Simulation summary

When a surface Si atom (bonded to 3 Si, and to S of the adsorbate; 0.3 Å below the adsorbate-free surface's top heavy atom) beside reacted SF4 (split into FS (on Si) and 3 × F (on Si)) on bare Si(100), with buckled dimers (p(2×2)) (coverage 0.85 per nm²) is calculated with r2SCAN on r2SCAN+rVV10 geometries (remark: other products may be lower), the Q_Bader of Si (ground state) is 0.62 e and the final-state Bader charge of Si, including the core-hole charge is -0.74 e.
We ran r2SCAN on r2SCAN+rVV10 geometries on a Si atom (bonded to H and 3 N) of intact adsorbed SiH(NMe2)3 on bare RuAl(110) (coverage 1.00 per nm²) (remark: at best metastable, as a reacted form is lower; the hole is probably overscreened in this small cell) and found that its final-state Bader charge of Si, including the core-hole charge is 2.51 e and its screening electrons gained by the adsorbate with the core hole (Bader count, which overstates charge transfer) is 0.52.
We ran DFT (r2SCAN) on B on C's site next to interstitial F in 4H-SiC [P63mc] (4H polytype, charge 0, on the C site with 4 Si at 1.89 Å, atom: Si with 1 F at 1.63 Å and 3 C at 1.83 to 1.85 Å, 1.6 Å from the defect) and found that its QTAIM atomic charge of Si in the ground state is 2.84 e and its Δq_Bader(Si) relative to the pristine bulk is 0.10 e.
When a Si atom (in H7NSi3; bonded to 2 H and N, and to Si and Ti of the surface) of reacted trisilylamine (split into H8NSi3 (on Si and Ti) and H (on Si and Ti)) on clean C54 TiSi2(001) surface (0.64 nm⁻² coverage) is calculated with r2SCAN on r2SCAN+rVV10 geometries (remark: the thin slab distorts; the surface is metastable, as it has a lower form; other products may be lower), the Q_Bader of Si (ground state) is 1.83 e, the final-state Bader charge of Si, including the core-hole charge is 0.83 e and the screening electrons gained by the adsorbate with the core hole (Bader count, which overstates charge transfer) is 1.18.
We ran r2SCAN on r2SCAN+rVV10 geometries on a Si atom (in C4H11NSi; bonded to N and 2 C, and to O of the surface) of the adsorbed product of the step O-SiMe2(NMe2)* + H → O-SiMe(NMe2)(CH2)* + H2 (earlier: SiMe2(NMe2)2 binds at O-H and loses NMe2 as HNMe2) on α-cristobalite SiO2(101) with 4.9 Q³ silanols/nm² (0.61 nm⁻² coverage) (remark: the product may have lower forms) and found that its Q_Bader of Si (ground state) is 2.98 e, its final-state Bader charge of Si, including the core-hole charge is 2.59 e and its screening electrons gained by the adsorbate with the core hole (Bader count, which overstates charge transfer) is 0.21.
When a complex of a C dopant on a N site and a Mg dopant on a Si site in beta-Si3N4 [No. 176] (-1 charge state, on the 3-fold coordinated N site (N–Si = 1.73 Å)) is calculated with DFT (r2SCAN), the q_Bader(Si) for one atom 3.9 Å from the defect center is 3.09 e.
When a Si atom (bonded to 4 C) of intact adsorbed SiMe4 on 0.25 ML O(hcp)/Ru(0001)-(2×2) (0.99 nm⁻² coverage) is calculated with r2SCAN on r2SCAN+rVV10 geometries (remark: the hole is probably overscreened in this small cell), the final-state Bader charge of Si, including the core-hole charge is 1.83 e and the screening electrons gained by the adsorbate with the core hole (Bader count, which overstates charge transfer) is 0.26.
We ran r2SCAN on r2SCAN+rVV10 geometries on a surface Si atom (bonded to 4 Ni and Si, and to Cl of the adsorbate; 0.1 Å above the adsorbate-free surface's top heavy atom) beside reacted SiMeCl3 (split into CH3Cl2Si (on Ni and Si) and Cl (on Si)) on clean NiSi(010) (Pnma setting, b the shortest axis) (0.89 nm⁻² coverage) (remark: the thin slab distorts; the surface is metastable, as it has a lower form; other products may be lower) and found that its Q_Bader of Si (ground state) is 0.85 e and its final-state Bader charge of Si, including the core-hole charge is 0.07 e.
When a Si atom (in SiH; bonded to H, and to 3 O of the surface) of reacted SiH2I2 (split into SiH (on O), H (on Al) and 2 × I (on Al)) on clean α-Al2O3(0001) (0.73 nm⁻² coverage) is calculated with r2SCAN on r2SCAN+rVV10 geometries (remark: other products may be lower), the Q_Bader of Si (ground state) is 3.06 e, the final-state Bader charge of Si, including the core-hole charge is 2.90 e and the screening electrons gained by the adsorbate with the core hole (Bader count, which overstates charge transfer) is 0.52.
We ran r2SCAN on r2SCAN+rVV10 geometries on a surface Si atom (bonded to 3 Co and 2 Si, and to C of the adsorbate; level with the adsorbate-free surface's top heavy atom; one of 2 alike) beside reacted hexafluorobutadiene (split into C4F5 (on Co and Si) and F (on Si)) on bare CoSi2(111), ending in a Si-Co-Si trilayer (coverage 0.91 per nm²) (remark: other products may be lower) and found that its Q_Bader of Si (ground state) is 1.05 e and its final-state Bader charge of Si, including the core-hole charge is -0.02 e.
When a Si atom (bonded to N and 3 C) of intact adsorbed SiMe3(NMe2) on bare Mo(110) (coverage 0.89 per nm²) is calculated with r2SCAN on r2SCAN+rVV10 geometries (remark: at best metastable, as a reacted form is lower; the hole is probably overscreened in this small cell), the final-state Bader charge of Si, including the core-hole charge is 2.03 e and the screening electrons gained by the adsorbate with the core hole (Bader count, which overstates charge transfer) is 0.43.
We ran r2SCAN on r2SCAN+rVV10 geometries on a surface Si atom (bonded to Si and Ge, and to 2 O of the adsorbate; level with the adsorbate-free surface's top heavy atom) beside intact adsorbed O3 on (2×1)-reconstructed Si0.5Ge0.5(100) with each dimer atom capped by a single H (0.82 nm⁻² coverage) (remark: one random arrangement of the alloy; at best metastable, as a reacted form is lower; a bond of the surface opens) and found that its Q_Bader of Si (ground state) is 1.50 e and its final-state Bader charge of Si, including the core-hole charge is 0.95 e.